DFT results

| formula | case | functional | remark | result |
|---|---|---|---|---|
| amorphous HfO2 with 6.7 OH per nm² | reaction O-H* + ZrCl4 → O-ZrCl3* + HCl at a full inhibitor layer of aniline (bound by aniline + OH* → C6H6N* + H2O; 4.2 per nm²), less one molecule per cell,, 1.19 nm² cell, gas at 10 Pa | transition-state theory on r2SCAN+rVV10 | not checked against measurements; one patch of a glass that a learned potential made; with estimated vibrations | Arrhenius activation energy of the reaction from the adsorbed state at 250 °C 1.23 eV; log10(A / s⁻¹) for the reaction from the adsorbed state at 250 °C 13.1; log10(k/s⁻¹) from the adsorbed state at 250 °C 1.2; log10 of the backward rate constant (s⁻¹) at 250 °C 11.4; log10 of the reaction probability per impingement at T = 250 °C -0.9 |
| clean W(110) | H2O adsorbed on a full inhibitor layer of trimethylamine (bound by NMe3 → C3H8N* + ½ H2; 3.4 per nm²), 1.48 nm² cell | rev-vdW-DF2//r2SCAN+rVV10 | r2SCAN+rVV10 missed its lab check on layers' densities and losses | molecular adsorption energy (negative if bound) -0.23 eV |
| Cu2O(100) with 5.6 bridging OH per nm² (a model of copper's native oxide), carrying the product of O-H* + Ru(EtCp)(dmpd) → O-Ru(EtCp)* + Hdmpd | reaction Ru(EtCp)* + H2 → RuH(EtCp)* + H* (with that H on an atom that held the fragment), 1.43 nm² cell, gas at 10 Pa | transition-state theory on optB88-vdW//r2SCAN+rVV10 | not checked against measurements; the precursor's own reaction is doubtful; the product can fall back, so it assumes a further step that takes 1 s | base-10 logarithm of the per-site net rate in s⁻¹ at 150 °C, assuming no competing reactions -11.6; base-10 logarithm of the per-site net rate in s⁻¹ at 250 °C, assuming no competing reactions -11.4; base-10 logarithm of the per-site net rate in s⁻¹ at 350 °C, assuming no competing reactions -11.2; base-10 logarithm of the per-site net rate in s⁻¹ at 450 °C, assuming no competing reactions -11.1 |
| wurtzite CoO(0001) with 5.7 bridging OH per nm² (a model of native cobalt oxide) | reaction [C4H9O3P]* + HfCl4 → Cl* + [C4H9O3P]HfCl3* at a full inhibitor layer of butylphosphonic acid (bound by BuPO3H2 → PC4H10O3* + H*; 2.8 per nm²), less one molecule per cell,, 1.40 nm² cell | r2SCAN+rVV10 | not checked against measurements | energy change of reaction from isolated reactants to adsorbed products -2.27 eV |
| clean (100)-oriented TiN surface | tris(acetylacetonato)iridium adsorbed, 1.78 nm² cell | transition-state theory on r2SCAN+rVV10 | not checked against measurements; the adsorbed molecule has a nearly broken bond | Arrhenius E_a for molecular desorption at 250 °C 3.89 eV; log10(ν_des / s⁻¹) for desorption of the intact molecule at 250 °C 21.9; log10 of the molecular desorption rate constant in s⁻¹ at 150 °C -24.4; log10 of the molecular desorption rate constant in s⁻¹ at 250 °C -15.5; log10 of the molecular desorption rate constant in s⁻¹ at 350 °C -9.5; log10 of the molecular desorption rate constant in s⁻¹ at 450 °C -5.2 |
| Si(100)-(2×1), with one H on each dimer atom, carrying the product of Mo(C6H6)2 → Mo(C6H6)* + C6H6 | reaction Mo(C6H6)* + H2 → Mo(H2)* + C6H6 (with further changes of bonds, with the co-reactant's H-H bond parted), 1.18 nm² cell | HSE06-D3(BJ)//r2SCAN+rVV10 | not checked against measurements; a lower path may exist; other bonds change too; the precursor's own reaction is doubtful; the products lie above the transition state; the reference surface isn't in its lowest form; the reference surface relaxed to a lower form; the saddle covers only an earlier part of the step | ΔE_TS (vs. separated reactants) 0.17 eV |
| bare Ru(0001) | reaction [C2H5O]* + Ru(EtCp)(dmpd) → dmpd* + [C2H5O]Ru(EtCp) (Ru(EtCp)(dmpd) = (2,4-dimethylpentadienyl)(ethylcyclopentadienyl)ruthenium) at a full inhibitor layer of ethanol (bound by EtOH → C2H5O* + ½ H2; 5.7 per nm²), less one molecule per cell,, 1.57 nm² cell, gas at 10 Pa | transition-state theory on rev-vdW-DF2//r2SCAN+rVV10 | not checked against measurements; from a constrained structure, not a true saddle; with estimated vibrations | log10(k/s⁻¹) from the adsorbed state at 250 °C -18.5 |
| germanium (100) surface, 2×1 dimer reconstruction, with one hydrogen atom on each dimer atom | reaction MoO2Cl2 → MoO2Cl2* (in which the surface's Ge-Ge bond parts), 1.28 nm² cell, gas at 10 Pa | transition-state theory on rev-vdW-DF2//r2SCAN+rVV10 | this method missed its lab check on sticking probabilities; its electronic state is in doubt; the product can fall back, so it assumes a further step that takes 1 s; with estimated vibrations | base-10 logarithm of the per-site net rate in s⁻¹ at 150 °C, assuming no competing reactions -11.7; base-10 logarithm of the per-site net rate in s⁻¹ at 250 °C, assuming no competing reactions -10.5; base-10 logarithm of the per-site net rate in s⁻¹ at 350 °C, assuming no competing reactions -10.9; base-10 logarithm of the per-site net rate in s⁻¹ at 450 °C, assuming no competing reactions -11.2 |
| amorphous Si3N4 with 4.3 NH2 and 4.3 NH per 100 Å² of surface | reaction [C8H17O3P]H* + Hf(NMe2)4 → [C8H17O3P]Hf(NMe2)3* + HNMe2 (Hf(NMe2)4 = tetrakis(dimethylamido)hafnium) at a full inhibitor layer of octylphosphonic acid (bound by OctPO3H2 + NH2* → PC8H18O3* + NH3; 4.3 per nm²), less one molecule per cell,, 1.16 nm² cell, gas at 10 Pa | transition-state theory on HSE06-D3(BJ)//r2SCAN+rVV10 | not checked against measurements; from a constrained structure, not a true saddle; its edge-sharing tetrahedra may be unusually reactive; one patch of a glass that a learned potential made; the reference layer relaxed to a lower form; the slab has a lower form; with estimated vibrations | Arrhenius activation energy of the reaction from the adsorbed state at 250 °C 1.31 eV; log10(k/s⁻¹) from the adsorbed state at 250 °C -4.1; log10 of the backward rate constant (s⁻¹) at 250 °C 4.5; log10 of the reaction probability per impingement at T = 250 °C -17.8 |
| amorphous SiO2 with 4.1 OH per nm² | reaction [C6H5O]* + Ru(EtCp)2 → EtCp* + [C6H5O]Ru(EtCp) (Ru(EtCp)2 = bis(ethylcyclopentadienyl)ruthenium) at a full inhibitor layer of phenol (bound by phenol + OH* → C6H5O* + H2O; 4.1 per nm²), 1.45 nm² cell, gas at 10 Pa | transition-state theory on ωB97M-V//r2SCAN+rVV10 | not checked against measurements; from a constrained structure, not a true saddle; one patch of a glass that a learned potential made; the slab has a lower form; with estimated vibrations | Arrhenius activation energy of the reaction from the adsorbed state at 250 °C 5.75 eV; log10(k/s⁻¹) from the adsorbed state at 250 °C -44.4; log10 of the reaction probability per impingement at T = 250 °C -53.3 |
| amorphous WO3 with 4.1 OH per nm² (a model of tungsten's native oxide) | H2 adsorbed on a full inhibitor layer of acetic acid (bound by AcOH + OH* → C2H3O2* + H2O; 3.4 per nm²), 1.46 nm² cell | transition-state theory on optB88-vdW//r2SCAN+rVV10 | r2SCAN+rVV10 missed its lab check on layers' densities and losses; one patch of a glass that a learned potential made; the reference surface relaxed to a lower form | Arrhenius E_a for molecular desorption at 250 °C 0.06 eV; log10 of the molecular desorption rate constant in s⁻¹ at 150 °C 11.9; log10 of the molecular desorption rate constant in s⁻¹ at 250 °C 12.1; log10 of the molecular desorption rate constant in s⁻¹ at 350 °C 12.2; log10 of the molecular desorption rate constant in s⁻¹ at 450 °C 12.2 |
| model ruthenium native oxide, disordered RuO2 on Ru(0001), OH density 3.8 per nm² | dicarbonyl(cyclopentadienyl)(ethyl)ruthenium adsorbed, 1.57 nm² cell | transition-state theory on r2SCAN+rVV10 | not checked against measurements; one patch of a glass that a learned potential made | Arrhenius E_a for molecular desorption at 250 °C 1.02 eV; log10(ν_des / s⁻¹) for desorption of the intact molecule at 250 °C 18.1; log10 of the molecular desorption rate constant in s⁻¹ at 150 °C 6.0; log10 of the molecular desorption rate constant in s⁻¹ at 250 °C 8.3; log10 of the molecular desorption rate constant in s⁻¹ at 350 °C 9.9; log10 of the molecular desorption rate constant in s⁻¹ at 450 °C 11.0 |
| bare Cu(111) | tricarbonyl(trimethylenemethane)ruthenium adsorbed on a full inhibitor layer of (dimethylamino)dimethyl(octyl)silane (bound by SiMe2(nOct)(NMe2) → SiC12H28N* + ½ H2; 1.3 per nm²), less one molecule per cell,, 1.48 nm² cell | rev-vdW-DF2//r2SCAN+rVV10 | not checked against measurements | molecular adsorption energy (negative if bound) -0.63 eV |
| a-MoO3 surface (4.1 OH nm⁻²) representing the native oxide of molybdenum | reaction MoCl5 → MoCl4* + Cl* at a full inhibitor layer of bis(dimethylamino)dimethylsilane (bound by SiMe2(NMe2)2 + H* → SiC4H12N* + C2H7N; 2.0 per nm²), 1.46 nm² cell | optB88-vdW//r2SCAN+rVV10 | not checked against measurements; a structure isn't fully relaxed; an unconfirmed saddle; one patch of a glass that a learned potential made | E_a from the adsorbed state -0.03 eV |
| clean Mo(110) | reaction [C2H5S]* + Mo(CO)6 → [C2H5S]Mo(CO)5* + CO at a full inhibitor layer of ethanethiol (bound by EtSH → C2H5S* + ½ H2; 5.9 per nm²), less one molecule per cell,, 1.54 nm² cell, gas at 10 Pa | transition-state theory on optB88-vdW//r2SCAN+rVV10 | not checked against measurements; from a constrained structure, not a true saddle; with estimated vibrations | log10(k/s⁻¹) from the adsorbed state at 250 °C -0.2; log10 of the reaction probability per impingement at T = 250 °C -15.2 |
| clean Ta(110) | MoF6 adsorbed, 1.23 nm² cell, gas at 10 Pa | transition-state theory on rev-vdW-DF2//r2SCAN+rVV10 | this method missed its lab check on desorption; the adsorbed molecule has a nearly broken bond | log10 of the equilibrium fractional coverage by the intact molecule at 250 °C, ignoring reactions 0.0 |
| clean Pt(111) | MoO2Cl2 adsorbed on a full inhibitor layer of acetic acid (bound by AcOH → C2H3O2* + ½ H2; 7.2 per nm²), less one molecule per cell,, 1.67 nm² cell | transition-state theory on r2SCAN+rVV10 | not checked against measurements; with estimated vibrations | Arrhenius E_a for molecular desorption at 400 °C 0.60 eV; log10(ν_des / s⁻¹) for desorption of the intact molecule at 400 °C 16.4; log10 of the molecular desorption rate constant in s⁻¹ at 250 °C 10.6; log10 of the molecular desorption rate constant in s⁻¹ at 400 °C 11.9; log10 of the molecular desorption rate constant in s⁻¹ at 550 °C 12.7 |
| (2×1)-reconstructed Si0.5Ge0.5(100) with each dimer atom capped by one Cl | reaction GeCl4 → GeCl3* + Cl* (opening one of the surface's Si-Ge bonds), 1.22 nm² cell | HSE06-D3(BJ)//r2SCAN+rVV10 | r2SCAN+rVV10 missed its lab check on barriers; a lower path may exist; one random arrangement of the alloy | E_a from the adsorbed state 2.90 eV; ΔE_TS (vs. separated reactants) 2.52 eV |
| amorphous Al2O3 with 7.2 OH per 100 Å² of surface | reaction O-[C3H9Si]* + ZnEt2 → O-ZnEt* + [C3H9Si]Et (ZnEt2 = diethylzinc) at a full inhibitor layer of (dimethylamino)trimethylsilane (bound by SiMe3(NMe2) + H* → SiC3H9* + C2H7N; 2.7 per nm²), less one molecule per cell,, 1.11 nm² cell, gas at 10 Pa | transition-state theory on rev-vdW-DF2//r2SCAN+rVV10 | not checked against measurements; one patch of a glass that a learned potential made; the slab has a lower form; with estimated vibrations | log10(k/s⁻¹) from the adsorbed state at 250 °C -9.8 |
| bare NiSi(010) slab cut from the Pnma cell with b as its shortest edge | reaction Hf(NMe2)4 → Hf(NMe2)3* + NMe2* (Hf(NMe2)4 = tetrakis(dimethylamido)hafnium) at a full inhibitor layer of aniline (bound by aniline → C6H6N* + H*; 2.7 per nm²), less one molecule per cell,, 1.13 nm² cell | rev-vdW-DF2//r2SCAN+rVV10 | not checked against measurements; the slab has a lower form | energy change of reaction from isolated reactants to adsorbed products -0.95 eV |
| CoSi2(111) (bare, Si-Co-Si termination) | tricarbonyl(trimethylenemethane)ruthenium adsorbed on a full inhibitor layer of aniline (bound by aniline → C6H6N* + H*; 3.6 per nm²), 1.10 nm² cell | rev-vdW-DF2//r2SCAN+rVV10 | not checked against measurements | molecular adsorption energy (negative if bound) -0.52 eV |
| clean Rh(111) | HfCl4 adsorbed on a full inhibitor layer of aniline (bound by aniline → C6H6N* + ½ H2; 3.0 per nm²), 0.99 nm² cell | rev-vdW-DF2//r2SCAN+rVV10 | not checked against measurements; its electronic state is in doubt; r2SCAN+rVV10's magnetism here may be an artefact | molecular adsorption energy (negative if bound) -0.96 eV |
| bare C54-phase TiSi2(001) | reaction Hf(NMe2)4 → Hf(NMe2)3* + NMe2* (Hf(NMe2)4 = tetrakis(dimethylamido)hafnium) at a full inhibitor layer of acetic acid (bound by AcOH → C2H3O2* + H*; 3.2 per nm²), less one molecule per cell,, 1.57 nm² cell, gas at 10 Pa | transition-state theory on rev-vdW-DF2//r2SCAN+rVV10 | not checked against measurements; a higher saddle may lie on the way; no saddle was found; the product can fall back, so it assumes a further step that takes 1 s; the products lie above the transition state; the slab has a lower form; with estimated vibrations | base-10 logarithm of the per-site net rate in s⁻¹ at 150 °C, assuming no competing reactions -25.7 |
| amorphous TiO2 with 4.1 OH per nm² | reaction O-H* + Mo(C6H6)2 → O-Mo(C6H6)(C6H6·H)*, 1.46 nm² cell | r2SCAN+rVV10 | one patch of a glass that a learned potential made | interatomic distance across the newly formed H–C bond in the relaxed product 1.09 Å; interatomic distance across the newly formed Mo–O bond in the relaxed product 2.09 Å |
| bare TaN(100) (cubic, distorted) | reaction Ru(EtCp)(dmpd) → C14H19Ru* + H* (by C-H scission, on the surface's metal atoms; Ru(EtCp)(dmpd) = (2,4-dimethylpentadienyl)(ethylcyclopentadienyl)ruthenium), 1.54 nm² cell, gas at 10 Pa | transition-state theory on r2SCAN+rVV10 | this method missed its lab check on sticking probabilities; a higher saddle may lie on the way; a structure isn't fully relaxed; its electronic state is in doubt; other bonds change too; the ideal slab's distortion is peculiar to this cell | log10 of the backward rate constant (s⁻¹) at 250 °C 3.6; log10 of the reaction probability per impingement at T = 250 °C 0.0 |